{"compound": "amorphous Ga-Zn mixed oxide with a molar Ga-to-Zn ratio of 2:1", "system": "Ga atom (neighbours O at 1.86, 1.86 and 1.92 Å; nearest metal Zn at 2.69 Å; 3.05 Å from the defect) with the most spin in its sphere at an O vacancy holding one H (charge 0; as H on metal; the missing O was bonded to 3 Ga; nearest metals Ga at 2.2 Å, Ga at 2.3 Å, Ga at 2.4 Å, Ga at 2.7 Å and Zn at 3.0 Å)", "method": "HSE06 on r2SCAN geometries", "remark": "a learned potential made the glass; this form is never the stable one in HSE06", "s-orbital spin population in the atom's PAW sphere [electrons]": 0.158, "p-electron spin moment of the atom within its PAW sphere [electrons]": 0.119, "spin-up minus spin-down d occupation in the atom's PAW sphere [electrons]": 0.005}